Crystal; System; Functional; Remark; ΔE_B(O 1s, initial state) with respect to the pristine-film O average [eV]; Initial-state chemical shift of the O 1s XPS binding energy from the same atom's defect-free value [eV]
amorphous InGaZnO4 generated with a cooling rate of 3 K/ps; "O atom (neighbours Zn at 2.03 Å (which has 4 O), In at 2.12 Å (6 O), In at 2.26 Å (6 O), In at 2.42 Å (5 O); 3.22 Å from the defect) at interstitial H (charge -1; as H on metal; nearest metals In at 1.8 Å, Zn at 1.9 Å, Zn at 2.1 Å, Zn at 2.3 Å and In at 3.2 Å)"; r2SCAN; "not checked against measurements; a learned potential made the glass; usually not the lowest form at this charge; includes a lasting rearrangement of the glass; without the cell's charged background, about 0.2 eV higher per unit of positive charge; with the core hole its sign may differ"; 0.13; 0.56
amorphous In-Ga-Zn-O (In:Ga:Zn = 3:2:1); "O atom (bonded to 2 In and 1 Ga; 3.47 Å from the defect) at interstitial H (charge -1; as a hydroxyl; nearest metals In at 2.6 Å, In at 2.7 Å, In at 2.9 Å, In at 2.9 Å and Ga at 3.2 Å)"; r2SCAN; "not checked against measurements; a learned potential made the glass; it may ionize in a larger cell; metals trap two of the electrons, and in HSE06 such forms are almost never as stable as charge +1; without the cell's charged background, about 0.2 eV higher per unit of positive charge; with the core hole its sign may differ"; -0.71; -0.12
amorphous In-Ga-Zn oxide (In:Ga:Zn = 1:1:4); "O atom (bonded to 1 Ga and 3 Zn; 2.93 Å from the defect) at an O vacancy holding one H (charge +1; as H on metal; the missing O was bonded to 2 Ga and 1 Zn; nearest metals Zn at 1.9 Å, Ga at 1.9 Å, Ga at 1.9 Å, Ga at 3.2 Å and Ga at 3.4 Å)"; r2SCAN; "not checked against measurements; a learned potential made the glass; without the cell's charged background, about 0.2 eV higher per unit of positive charge; with the core hole its sign may differ"; 0.56; 0.27
amorphous In-Ga-Zn-O (In:Ga:Zn = 3:1:1); "O atom (bonded to 3 In; to 4 In without the defect; 3.44 Å from the defect) at interstitial H (charge +1; as a hydroxyl; nearest metals Ga at 2.5 Å, Zn at 2.6 Å, In at 2.7 Å, In at 2.9 Å and In at 3.1 Å)"; r2SCAN; "not checked against measurements; a learned potential made the glass; without the cell's charged background, about 0.2 eV higher per unit of positive charge; with the core hole its sign may differ"; -0.11; 0.18
Ga2O3 in the amorphous state; "O atom (bonded to 3 Ga; 2.57 Å from the defect) at interstitial H (charge -1; as H on metal; nearest metals Ga at 1.6 Å, Ga at 1.7 Å, Ga at 2.5 Å, Ga at 2.6 Å and Ga at 3.2 Å)"; r2SCAN; "not checked against measurements; a learned potential made the glass; usually not the lowest form at this charge; without the cell's charged background, about 0.2 eV higher per unit of positive charge; with the core hole its sign may differ"; 0.09; -0.24
amorphous In-Ga-Zn-O (In:Ga:Zn = 5:1:6); "O atom (bonded to 4 In; 2.82 Å from the defect) at interstitial H (charge -1; as a hydroxyl; nearest metals In at 2.6 Å, Zn at 2.6 Å, In at 2.7 Å, Zn at 2.7 Å and In at 2.8 Å)"; r2SCAN; "not checked against measurements; a learned potential made the glass; the structure isn't a minimum in HSE06; it may ionize in a larger cell; metals trap two of the electrons, and in HSE06 such forms are almost never as stable as charge +1; without the cell's charged background, about 0.2 eV higher per unit of positive charge; with the core hole its sign may differ"; -0.02; -0.01
amorphous In-Zn mixed oxide with a molar In-to-Zn ratio of 2:1; "O atom (bonded to 1 In and 3 Zn; 2.45 Å from the defect) at an O vacancy holding two H (charge +2; as one H on metal and a hydroxyl; the missing O was bonded to 2 In and 2 Zn; nearest metals In at 2.0 Å, Zn at 2.1 Å, In at 2.7 Å, Zn at 3.3 Å and Zn at 3.4 Å)"; r2SCAN; "not checked against measurements; a learned potential made the glass; without the cell's charged background, about 0.2 eV higher per unit of positive charge; with the core hole its sign may differ"; 0.07; -0.10
amorphous In-Ga-Zn-O (In:Ga:Zn = 1:3:2); "O atom (bonded to 2 Ga and 1 Zn; 2.84 Å from the defect) at an O vacancy holding one H (charge +1; as H on metal; the missing O was bonded to 3 Ga; nearest metals Ga at 1.7 Å, Ga at 1.9 Å, Ga at 2.0 Å, Zn at 3.5 Å and Zn at 3.5 Å)"; r2SCAN; "not checked against measurements; a learned potential made the glass; without the cell's charged background, about 0.2 eV higher per unit of positive charge; with the core hole its sign may differ"; 0.18; 0.04
amorphous Ga-Zn mixed oxide with a molar Ga-to-Zn ratio of 2:1; "O atom (bonded to 2 Ga and 1 Zn; 2.66 Å from the defect) at an O vacancy (charge +2; the missing O was bonded to 3 Ga; nearest metals Ga at 2.4 Å, Ga at 2.5 Å, Ga at 2.6 Å, Ga at 2.8 Å and Zn at 3.0 Å)"; r2SCAN; "not checked against measurements; a learned potential made the glass; includes a lasting rearrangement of the glass; without the cell's charged background, about 0.2 eV higher per unit of positive charge; with the core hole its sign may differ"; 0.47; 0.23
amorphous In-Zn mixed oxide with a molar In-to-Zn ratio of 1:1; "O atom (bonded to 2 In and 1 Zn; 3.21 Å from the defect) at an O vacancy (charge 0; the missing O was bonded to 1 In and 3 Zn; nearest metals Zn at 1.4 Å, Zn at 1.8 Å, Zn at 1.9 Å, In at 2.3 Å and Zn at 3.0 Å)"; r2SCAN; "not checked against measurements; a learned potential made the glass; with the core hole its sign may differ"; -0.75; 0.03
amorphous In-Ga-Zn-O (In:Ga:Zn = 10:1:1); "O atom (bonded to 2 In and 1 Ga; 3.53 Å from the defect) at interstitial H (charge -1; as a hydroxyl; nearest metals Zn at 2.5 Å, In at 2.6 Å, In at 2.6 Å, In at 3.0 Å and In at 3.3 Å)"; r2SCAN; "not checked against measurements; a learned potential made the glass; it may ionize in a larger cell; metals trap two of the electrons, and in HSE06 such forms are almost never as stable as charge +1; without the cell's charged background, about 0.2 eV higher per unit of positive charge; with the core hole its sign may differ"; 0.01; 0.11
amorphous In-Ga-Zn oxide (In:Ga:Zn = 1:1:2); "O atom (bonded to 1 In and 3 Zn; 3.54 Å from the defect) at an O vacancy (charge +2; the missing O was bonded to 1 In, 1 Ga and 2 Zn; nearest metals Zn at 2.4 Å, In at 2.4 Å, Zn at 2.6 Å, Ga at 2.8 Å and Ga at 3.6 Å)"; r2SCAN; "not checked against measurements; a learned potential made the glass; includes a lasting rearrangement of the glass; without the cell's charged background, about 0.2 eV higher per unit of positive charge; with the core hole its sign may differ"; 0.55; 0.17
amorphous In-Ga-Zn-O (In:Ga:Zn = 5:1:3); "O atom (bonded to 3 In and 1 Zn; 3.26 Å from the defect) at an O vacancy (charge 0; the missing O was bonded to 2 In and 2 Zn; nearest metals In at 1.4 Å, Zn at 1.8 Å, Zn at 2.6 Å, In at 2.6 Å and Zn at 3.1 Å)"; r2SCAN; "not checked against measurements; a learned potential made the glass; with the core hole its sign may differ"; 0.02; 0.12
amorphous In-Ga-Zn-O (In:Ga:Zn = 2:1:1); "O atom (bonded to 2 In, 1 Ga and 1 Zn; 3.29 Å from the defect) at interstitial H (charge +1; as a hydroxyl; nearest metals Zn at 2.4 Å, Ga at 2.5 Å, In at 2.7 Å, Zn at 2.8 Å and Ga at 3.1 Å)"; r2SCAN; "not checked against measurements; a learned potential made the glass; without the cell's charged background, about 0.2 eV higher per unit of positive charge; with the core hole its sign may differ"; 0.14; 0.12
amorphous In-Ga oxide (In:Ga = 1:1); "O atom (bonded to 2 In and 1 Ga; 3.40 Å from the defect) at interstitial H (charge +1; as a hydroxyl; nearest metals In at 2.7 Å, In at 2.7 Å, In at 2.7 Å, Ga at 3.0 Å and In at 3.3 Å)"; r2SCAN; "not checked against measurements; a learned potential made the glass; without the cell's charged background, about 0.2 eV higher per unit of positive charge; with the core hole its sign may differ"; 0.20; 0.35
amorphous In-Ga-Zn-O (In:Ga:Zn = 3:1:2); "O atom (bonded to 2 In and 1 Zn; to 3 In and 1 Zn without the defect; 2.41 Å from the defect) at an O vacancy (charge +2; the missing O was bonded to 3 In and 1 Zn; nearest metals Zn at 1.9 Å, In at 2.3 Å, In at 2.4 Å, In at 2.6 Å and In at 3.4 Å)"; r2SCAN; "not checked against measurements; a learned potential made the glass; includes a lasting rearrangement of the glass; without the cell's charged background, about 0.2 eV higher per unit of positive charge; with the core hole its sign may differ"; -0.24; 0.32